[PBE+D2] rhombohedral MoS2, isolated sheet, 1-layer: electron affinity χ = 4.13 eV [measured: MoS2 (P63/mmc): electron affinity = 4 eV]
[DFT-LDA] Al1 In1 O3 (R3c): bulk elastic modulus = 194 GPa
[r2SCAN meta-GGA] Ni1 Pd1 Si1 (P3m1), (11-20) slab, slab thickness = 5.9 Å: density of electronic states g(E) within roughly 0.2 eV on either side of the Fermi level = 0.536 states/eV per atom
[DFT (PBE)] GaAlN2 (P3m1), (11-20) surface, 9.4 Å film: electron affinity χ = 3.42 eV
[DFT (PBE)] Ni3Al4 (C2/m), (001) surface, 13.6 Å film (remark: doubtful): density of electronic states g(E) within roughly 0.2 eV on either side of the Fermi level = 0.504 states/eV per atom
[PBEsol+D3] Ga1 In1 Se2, Pb substitutional on In in a sheet, 1/8 substitution (remark: doubtful): E_vac − E_VBM = 4.64 eV
[PW91] rutile-type VF2, (001) slab, slab thickness = 6.5 Å: maximum local spin moment = 2.647 Bohr magnetons
[MEAM (force field)] α-Ti (P63/mmc), (0001) surface, 18.6 Å film: surface energy γ = 2.03 J m-2 [measured: Ti (P63/mmc): mean surface energy = 1.7 J/m²]
[PET-OMat-S+D3(BJ) (machine-learned potential)] Mo3 S1 Se7 W1 (P3m1), Bi substitutional on Se (site 1 of 7), 1/21 substitution: energy of substitution = 1.74 eV
[vdW-DF-C09] α-PbO2-type ZnF2, Cu substitutional on Zn, 25% Cu substitution: net magnetic moment of the simulation cell (spin only) = 1 Bohr magnetons, maximum local spin moment = 0.702 Bohr magnetons
[DFT (PBEsol)] Cd1 Hg1 Se1 Te1 (R3m), (11-20) slab, slab thickness = 4.5 Å: E_vac − E_VBM = 5.34 eV
[r2SCAN meta-GGA] Al1 C1 Nb1 Ti1 (P-3m1), N substitutional on C (next to 6 Nb), 12.5% N substitution: unit-cell edge length a = 3.073 Å, lattice constant c = 13.86 Å, mean dopant–neighbour distance over the 6 closest atoms = 2.173 Å, relative change in volume per atom = -0.478 %
[DFT-LDA] Sc2AlN3 (C2/m): enthalpy of formation = -2.08 eV/atom
[PET-OMat-S (machine-learned potential)] Al1 Ga2 Ta1 (I-4m2), (100) slab, slab thickness = 7.6 Å: surface energy γ = 1.64 J m-2
[PBE+D3(BJ)] Mo4 S1 Se7 (R3m), isolated sheet, 1-layer (remark: doubtful): E_vac − E_VBM = 5.27 eV
[PW91] HgZnSe2O8 (Pm) (remark: doubtful): hole effective mass mh* harmonically averaged over directions = 2.850 m₀
[DFT-LDA] As1 I6 P1 (R3): hole effective mass mh* harmonically averaged over directions = 0.819 m₀, shear modulus (VRH average) = 11.62 GPa, aggregate Young's modulus Y (VRH) = 28.91 GPa, highest Γ-point phonon frequency of the simulation cell = 254.2 cm⁻¹, mixing energy relative to PI3 and AsI3 in the R-3 structure = 1.175 meV atom⁻¹, Poisson's ratio (Voigt–Reuss–Hill average) = 0.244
[DFT (PBEsol)] WC-type NbN, (11-20) slab, slab thickness = 7.3 Å: density of electronic states g(E) within roughly 0.2 eV on either side of the Fermi level = 0.551 states/eV per atom
[r2SCAN meta-GGA] Al1 C1 Mn1 Sc2 (P4/mmm): crystal density = 3.993 g/cm³, mean nearest-neighbour distance = 2.235 Å, mean separation ⟨d⟩ between manganese and its 2 closest neighbors = 1.848 Å, mean separation ⟨d⟩ between scandium and its 2 closest neighbors = 2.274 Å
[DFT-LDA] Cu2 S1 Te1 (P4mm), isolated sheet, 4 ML: density of electronic states g(E) within roughly 0.2 eV on either side of the Fermi level = 0.609 states/eV per atom
[DFT (PBEsol)] TiNbCo4 (F-43m), neutral Ti-on-Nb antisite, 24-atom cell: density of electronic states g(E) within roughly 0.4 eV on either side of the Fermi level = 1.431 states/eV per atom, spin polarization P close to the Fermi level = -11.93 %, maximum local spin moment = 0.450 Bohr magnetons
[PET-OMat-S (machine-learned potential)] Al3 Ge1 Hf8 (P422): shear modulus (VRH average) = 60.81 GPa, aggregate Young's modulus Y (VRH) = 154.9 GPa, highest Γ-point phonon frequency of the simulation cell = 392.5 cm⁻¹, mixing energy relative to Hf2Ge and Hf2Al in the I4/mcm structure = -16.42 meV atom⁻¹, Poisson's ratio (Voigt–Reuss–Hill average) = 0.274, longitudinal sound velocity vl (polycrystalline) = 4.234 km s⁻¹
[AM05] Co1 Cu2 Ni1 (Cm), Pt substitutional on Ni (next to 4 Co, 6 Cu and 2 Ni), 25% Pt substitution: density of electronic states g(E) within roughly 0.4 eV on either side of the Fermi level = 1.025 states/eV per atom, spin polarization P close to the Fermi level = -60.97 %, net magnetic moment of the simulation cell (spin only) = 7.918 Bohr magnetons, maximum local spin moment = 1.688 Bohr magnetons
[PET-OMAD-S (machine-learned potential)] GaAl7As4Sb4 (Cm): enthalpy of formation = -0.24 eV/atom
[MACE-MPA-0+D3(BJ) (machine-learned potential)] Al2 Ga1 In1 O6 (Cm): bulk elastic modulus = 158 GPa
[RPBE] Hf3 N4 Nb1 (Pm-3m), neutral N vacancy defect (next to 6 Hf), 32-atom simulation cell, with respect to the elemental phases (remark: doubtful: it includes the strain energy of another functional's geometry): defect formation energy = 3.06 eV
[DFT-LDA] Pt1 Sn4 (Ccce), (001) slab, slab thickness = 13.1 Å (remark: doubtful: it includes the strain energy of another functional's geometry): surface energy γ = 0.87 J m-2
[r2SCAN meta-GGA] Al1 Sb1 (F-43m), (110) slab, slab thickness = 6.6 Å: surface energy γ = 0.69 J m-2
[DFT (PBEsol)] B2 Fe1 Ni1 (Pmc2_1), (010) slab, slab thickness = 3.9 Å: work function Φ = 5.32 eV
[DFT (PBEsol)] Bi1 Li1 Pd2 (P4/mmm), (110) slab, slab thickness = 9.7 Å: work function Φ = 3.97 eV
[PET-MAD-S 1.6+D3(BJ) (machine-learned potential)] cubic Na3SbSe4 (I-43m), neutral antisite Sb on the Na sublattice, 32-atom simulation cell, with respect to the elemental phases: defect formation energy = 3.04 eV
[r²SCAN+rVV10] Bi1 Sb1 Sn1 Te4 (P2_1/m): calculated lowest direct bandgap = 0.386 eV